DFT results

compound & system & method & remark & result \\
\hline
vacancy on the O sublattice at the 180° ferroelectric domain wall on (010) in polar orthorhombic (Pca2₁) Hf$_{0.5}$Zr$_{0.5}$O$_2$ & with the tetragonal pattern reversed and the polar layers in register, which is locally Pbca, cations ordered in planes that alternate along c, charge 0, defect at (0.25, 0.25, 0.25) of the non-polar parent's cell, 4-fold O site, one defect per 53 Å² of wall, wall moving with oxygen crossing the cation plane & r2SCAN+rVV10 & not checked against measurements & ΔE‡ of the domain-wall step through the defect, easier direction 0.788 eV; E$_b$ (wall step through the defect, harder direction) 0.790 eV; E$_a$ for domain-wall motion past the defect (overall, easy direction) 0.788 eV; overall barrier to wall passage through the defect, higher-barrier direction 0.790 eV; ΔE‡ for motion of the undefected domain wall, same area of wall 0.743 eV \\
vacancy on the O sublattice at the 180° ferroelectric domain wall on (010) in polar orthorhombic (Pca2₁) HfO$_2$ & with the tetragonal pattern reversed and the polar layers in register, which is locally Pbca, at +1% biaxial strain across the polar axis, charge 0, defect at (0.25, 0.25, 0.25) of the non-polar parent's cell, 4-fold O site, one defect per 53 Å² of wall, wall moving with oxygen crossing the cation plane & HSE06 on r2SCAN+rVV10 geometries & not checked against measurements & ΔE‡ of the domain-wall step through the defect, easier direction 1.008 eV; E$_b$ (wall step through the defect, harder direction) 1.011 eV; E$_a$ for domain-wall motion past the defect (overall, easy direction) 1.008 eV; overall barrier to wall passage through the defect, higher-barrier direction 1.012 eV; ΔE‡ for motion of the undefected domain wall, same area of wall 0.973 eV \\
O-bound H⁺ at the 180° DW on (100) in o-Hf$_{0.5}$Zr$_{0.5}$O$_2$ (Pca2_1) & with the tetragonal pattern reversed and the polar layers in register, cations ordered in planes that alternate along c, charge +1, defect at (0.25, 0.75, 0.25) of the non-polar parent's cell, 3-fold O site, one defect per 51 Å² of wall, wall moving with oxygen crossing the cation plane & r2SCAN on r2SCAN+rVV10 geometries & not checked against measurements; uncorrected for its images' field, which can attract the wall & ΔE‡ of the domain-wall step through the defect, easier direction 0.013 eV; E$_b$ (wall step through the defect, harder direction) 0.236 eV; E$_a$ for domain-wall motion past the defect (overall, easy direction) 0.468 eV; overall barrier to wall passage through the defect, higher-barrier direction 0.480 eV \\
Sn substituting for Nb at a (11$\bar{2}$0)-oriented 180° domain wall in R3c LiNbO$_3$ & the Y wall, charge -1, defect at (0.5, 0.5, 0.5) of the non-polar parent's rhombohedral cell, one defect per 82 Å² of wall & r2SCAN on r2SCAN+rVV10 geometries & not checked against measurements; uncorrected for its images' field, which can attract the wall & ΔE‡ of the domain-wall step through the defect, easier direction 0.125 eV; E$_b$ (wall step through the defect, harder direction) 0.126 eV; E$_a$ for domain-wall motion past the defect (overall, easy direction) 0.381 eV; overall barrier to wall passage through the defect, higher-barrier direction 0.384 eV \\
Zr in place of Ti at the 180° domain wall on (100) in tetragonal BaTiO3 & with a and b clamped to SrTiO3, charge 0, defect at (0.5, 0.5, 0.5) of the non-polar parent's cell, one defect per 65 Å² of wall, wall moving held flat & r2SCAN on r2SCAN+rVV10 geometries & not checked against measurements & ΔE‡ of the domain-wall step through the defect, easier direction 0.180 eV; E$_b$ (wall step through the defect, harder direction) 0.180 eV; E$_a$ for domain-wall motion past the defect (overall, easy direction) 0.339 eV; overall barrier to wall passage through the defect, higher-barrier direction 0.340 eV; ΔE‡ for motion of the undefected domain wall, same area of wall 0.312 eV \\
substitutional Y on the Al site at the 180° domain wall lying in the (10$\bar{1}$0) plane of wurtzite AlN & the zigzag inversion boundary IDB*, charge 0, one defect per 93 Å² of wall, wall moving held flat & r2SCAN on r2SCAN+rVV10 geometries & not checked against measurements & ΔE‡ of the domain-wall step through the defect, easier direction 3.264 eV; E$_b$ (wall step through the defect, harder direction) 3.404 eV; E$_a$ for domain-wall motion past the defect (overall, easy direction) 3.351 eV; overall barrier to wall passage through the defect, higher-barrier direction 3.404 eV; ΔE‡ for motion of the undefected domain wall, same area of wall 3.110 eV \\
substitutional Mg on the Ga site at the 180° domain wall lying in the (10$\bar{1}$0) plane of wurtzite GaN & the zigzag inversion boundary IDB*, charge -1, one defect per 197 Å² of wall, wall moving held flat & LDA on r2SCAN+rVV10 geometries & not checked against measurements; uncorrected for its images' field, which can attract the wall & ΔE‡ of the domain-wall step through the defect, easier direction 6.464 eV; E$_b$ (wall step through the defect, harder direction) 6.664 eV; E$_a$ for domain-wall motion past the defect (overall, easy direction) 6.840 eV; overall barrier to wall passage through the defect, higher-barrier direction 6.841 eV \\
substitutional O on the N site at the 180° domain wall lying in the (11$\bar{2}$0) plane of wurtzite AlN & the armchair inversion boundary, charge +1, one defect per 107 Å² of wall, wall moving held flat & r2SCAN+rVV10 & not checked against measurements; uncorrected for its images' field, which can attract the wall & ΔE‡ of the domain-wall step through the defect, easier direction 1.970 eV; E$_b$ (wall step through the defect, harder direction) 1.970 eV; E$_a$ for domain-wall motion past the defect (overall, easy direction) 2.151 eV; overall barrier to wall passage through the defect, higher-barrier direction 2.151 eV \\
Ti substituting for Hf at the 180° domain wall on (010) in ferroelectric orthorhombic (Pca2_1) HfO$_2$ & with the tetragonal pattern kept and the polar layers in register, charge 0, defect at (0, 0, 0) of the non-polar parent's cell, one defect per 53 Å² of wall, wall moving with oxygen staying in its cation tetrahedron & PBEsol on r2SCAN+rVV10 geometries & not checked against measurements & ΔE‡ of the domain-wall step through the defect, easier direction 0.220 eV; E$_b$ (wall step through the defect, harder direction) 0.337 eV; E$_a$ for domain-wall motion past the defect (overall, easy direction) 0.490 eV; overall barrier to wall passage through the defect, higher-barrier direction 0.491 eV; ΔE‡ for motion of the undefected domain wall, same area of wall 0.234 eV \\
substitutional Zr on the Ga site at the 180° domain wall lying in the (21$\bar{3}$0) plane of wurtzite GaN & an IDB* with a kink every 2½ cells, whose step moves those kinks, charge +1, one defect per 87 Å² of wall & LDA on r2SCAN+rVV10 geometries & not checked against measurements; uncorrected for its images' field, which can attract the wall & ΔE‡ of the domain-wall step through the defect, easier direction 0.760 eV; E$_b$ (wall step through the defect, harder direction) 0.765 eV; E$_a$ for domain-wall motion past the defect (overall, easy direction) 1.315 eV; overall barrier to wall passage through the defect, higher-barrier direction 1.340 eV \\
substitutional Li on the Zn site at the 180° domain wall lying in the (21$\bar{3}$0) plane of wurtzite ZnO & an IDB* with a kink every 2½ cells, whose step moves those kinks, charge -1, one defect per 89 Å² of wall & PBEsol on r2SCAN+rVV10 geometries & not checked against measurements; uncorrected for its images' field, which can attract the wall & ΔE‡ of the domain-wall step through the defect, easier direction 0.452 eV; E$_b$ (wall step through the defect, harder direction) 0.452 eV; E$_a$ for domain-wall motion past the defect (overall, easy direction) 0.533 eV; overall barrier to wall passage through the defect, higher-barrier direction 0.559 eV \\
W substituting for Zr at the 180° domain wall on (010) in ferroelectric orthorhombic (Pca2_1) ZrO$_2$ & with the tetragonal pattern reversed and the polar layers in register, which is locally Pbca, charge +2, defect at (0, 0, 0) of the non-polar parent's cell, one defect per 54 Å² of wall, wall moving with oxygen crossing the cation plane & HSE06 on r2SCAN+rVV10 geometries & not checked against measurements; uncorrected for its images' field, which can attract the wall & ΔE‡ of the domain-wall step through the defect, easier direction 0.895 eV; E$_b$ (wall step through the defect, harder direction) 0.966 eV; E$_a$ for domain-wall motion past the defect (overall, easy direction) 1.078 eV; overall barrier to wall passage through the defect, higher-barrier direction 1.079 eV \\
substitutional F on the N site at the 180° domain wall lying in the (10$\bar{1}$0) plane of wurtzite GaN & the zigzag inversion boundary IDB*, charge +2, one defect per 99 Å² of wall, wall moving held flat & r2SCAN on r2SCAN+rVV10 geometries & not checked against measurements; uncorrected for its images' field, which can attract the wall & ΔE‡ of the domain-wall step through the defect, easier direction 2.812 eV; E$_b$ (wall step through the defect, harder direction) 3.398 eV; E$_a$ for domain-wall motion past the defect (overall, easy direction) 3.786 eV; overall barrier to wall passage through the defect, higher-barrier direction 3.833 eV \\
Mg in place of Al at the 180° domain wall on (10-10) in wurtzite AlN & the zigzag inversion boundary IDB*, at -2% biaxial strain across the polar axis, charge -1, one defect per 92 Å² of wall, wall moving held flat & PBEsol on r2SCAN+rVV10 geometries & not checked against measurements; uncorrected for its images' field, which can attract the wall & ΔE‡ of the domain-wall step through the defect, easier direction 3.494 eV; E$_b$ (wall step through the defect, harder direction) 3.687 eV; E$_a$ for domain-wall motion past the defect (overall, easy direction) 3.689 eV; overall barrier to wall passage through the defect, higher-barrier direction 3.693 eV \\
Sc_Al–V_N pair at the 180° domain wall lying in the (21$\bar{3}$0) plane of wurtzite AlN & an IDB* with a kink every 2½ cells, whose step moves those kinks, charge +1, defect at (0.333, 0.667, 0) and (0.333, 0.667, 0.5) of the non-polar parent's cell, one defect per 82 Å² of wall & LDA on r2SCAN+rVV10 geometries & not checked against measurements; uncorrected for its images' field, which can attract the wall & ΔE‡ of the domain-wall step through the defect, easier direction 0.548 eV; E$_b$ (wall step through the defect, harder direction) 0.549 eV; E$_a$ for domain-wall motion past the defect (overall, easy direction) 1.232 eV; overall barrier to wall passage through the defect, higher-barrier direction 1.515 eV \\
Y substituting for Hf at the 180° domain wall on (100) in ferroelectric orthorhombic (Pca2_1) HfO$_2$ & with the tetragonal pattern kept and the polar layers in register, charge -1, defect at (0, 0, 0) of the non-polar parent's cell, one defect per 51 Å² of wall, wall moving with oxygen staying in its cation tetrahedron & HSE06 on r2SCAN+rVV10 geometries & not checked against measurements; the fixed cell favours places midway through a step; depends on the cell's width; uncorrected for its images' field, which can attract the wall & ΔE‡ of the domain-wall step through the defect, easier direction 0.067 eV; E$_b$ (wall step through the defect, harder direction) 0.070 eV; E$_a$ for domain-wall motion past the defect (overall, easy direction) 0.410 eV; overall barrier to wall passage through the defect, higher-barrier direction 0.413 eV \\
Si in place of Al at the 180° domain wall on (21-30) in wurtzite AlN & an IDB* with a kink every 2½ cells, whose step moves those kinks, at +4% biaxial strain across the polar axis, charge +1, one defect per 83 Å² of wall & r2SCAN on r2SCAN+rVV10 geometries & not checked against measurements; uncorrected for its images' field, which can attract the wall & ΔE‡ of the domain-wall step through the defect, easier direction 1.251 eV; E$_b$ (wall step through the defect, harder direction) 1.252 eV; E$_a$ for domain-wall motion past the defect (overall, easy direction) 1.299 eV; overall barrier to wall passage through the defect, higher-barrier direction 1.351 eV \\
Al substituting for Hf at the 180° domain wall on (010) in ferroelectric orthorhombic (Pca2_1) Hf$_{0.5}$Zr$_{0.5}$O$_2$ & with the tetragonal pattern reversed and the polar layers in register, which is locally Pbca, cations ordered in planes that alternate along c, charge -1, defect at (0, 0, 0) of the non-polar parent's cell, one defect per 53 Å² of wall, wall moving with oxygen crossing the cation plane & PBEsol on r2SCAN+rVV10 geometries & not checked against measurements; uncorrected for its images' field, which can attract the wall & ΔE‡ of the domain-wall step through the defect, easier direction 0.588 eV; E$_b$ (wall step through the defect, harder direction) 0.780 eV; E$_a$ for domain-wall motion past the defect (overall, easy direction) 0.931 eV; overall barrier to wall passage through the defect, higher-barrier direction 0.943 eV \\
Hf substituting for Zr at the 180° domain wall on (010) in ferroelectric orthorhombic (Pca2_1) ZrO$_2$ & with the tetragonal pattern reversed and the polar layers in register, which is locally Pbca, charge 0, defect at (0, 0, 0) of the non-polar parent's cell, one defect per 54 Å² of wall, wall moving with oxygen crossing the cation plane & PBEsol on r2SCAN+rVV10 geometries & not checked against measurements & ΔE‡ of the domain-wall step through the defect, easier direction 0.691 eV; E$_b$ (wall step through the defect, harder direction) 0.698 eV; E$_a$ for domain-wall motion past the defect (overall, easy direction) 0.693 eV; overall barrier to wall passage through the defect, higher-barrier direction 0.698 eV; ΔE‡ for motion of the undefected domain wall, same area of wall 0.650 eV \\
Gd in place of Hf at the 180° domain wall on (010) in polar orthorhombic (Pca21) HfO2 & with the tetragonal pattern reversed and the polar layers in register, which is locally Pbca, charge -1, defect at (0, 0, 0) of the non-polar parent's cell, one defect per 53 Å² of wall, wall moving with oxygen staying in its cation tetrahedron & LDA on r2SCAN+rVV10 geometries & not checked against measurements; uncorrected for its images' field, which can attract the wall & ΔE‡ of the domain-wall step through the defect, easier direction 1.783 eV; E$_b$ (wall step through the defect, harder direction) 1.841 eV; E$_a$ for domain-wall motion past the defect (overall, easy direction) 2.168 eV; overall barrier to wall passage through the defect, higher-barrier direction 2.210 eV \\
substitutional B on the Al site at the 180° domain wall lying in the (11$\bar{2}$0) plane of wurtzite AlN & the armchair inversion boundary, charge 0, one defect per 107 Å² of wall, wall moving held flat & HSE06 on r2SCAN+rVV10 geometries & not checked against measurements & ΔE‡ of the domain-wall step through the defect, easier direction 1.983 eV; E$_b$ (wall step through the defect, harder direction) 1.983 eV; E$_a$ for domain-wall motion past the defect (overall, easy direction) 2.235 eV; overall barrier to wall passage through the defect, higher-barrier direction 2.235 eV; ΔE‡ for motion of the undefected domain wall, same area of wall 2.017 eV \\
missing N atom at the 180° domain boundary on (10$\bar{1}$0) in wurtzite-phase AlN & the zigzag inversion boundary IDB*, at +2% biaxial strain across the polar axis, charge +1, one defect per 93 Å² of wall, wall moving held flat & HSE06 on r2SCAN+rVV10 geometries & not checked against measurements; uncorrected for its images' field, which can attract the wall & ΔE‡ of the domain-wall step through the defect, easier direction 2.172 eV; E$_b$ (wall step through the defect, harder direction) 2.381 eV; E$_a$ for domain-wall motion past the defect (overall, easy direction) 2.677 eV; overall barrier to wall passage through the defect, higher-barrier direction 2.688 eV \\
substitutional P on the N site at the 180° domain wall lying in the (21$\bar{3}$0) plane of wurtzite AlN & an IDB* with a kink every 2½ cells, whose step moves those kinks, charge 0, one defect per 82 Å² of wall & r2SCAN on r2SCAN+rVV10 geometries & not checked against measurements & ΔE‡ of the domain-wall step through the defect, easier direction 0.846 eV; E$_b$ (wall step through the defect, harder direction) 0.860 eV; E$_a$ for domain-wall motion past the defect (overall, easy direction) 1.261 eV; overall barrier to wall passage through the defect, higher-barrier direction 1.302 eV; ΔE‡ for motion of the undefected domain wall, same area of wall 1.027 eV \\
Sr substituting for Hf at the 180° domain wall on (100) in ferroelectric orthorhombic (Pca2_1) HfO$_2$ & with the tetragonal pattern reversed and the polar layers in register, charge -2, defect at (0, 0, 0) of the non-polar parent's cell, one defect per 51 Å² of wall, wall moving with oxygen crossing the cation plane & LDA on r2SCAN+rVV10 geometries & not checked against measurements; uncorrected for its images' field, which can attract the wall & ΔE‡ of the domain-wall step through the defect, easier direction 0.078 eV; E$_b$ (wall step through the defect, harder direction) 0.303 eV; E$_a$ for domain-wall motion past the defect (overall, easy direction) 0.493 eV; overall barrier to wall passage through the defect, higher-barrier direction 0.552 eV \\